Computed values

1. ZnPtZr4 (100) surface (C2/m), 5.4 Å film: DFT (PBEsol) ⟨dNN⟩ 2.755 Å, film thickness measured between the outermost atomic centers 3.178 Å, closest atom–atom distance 2.730 Å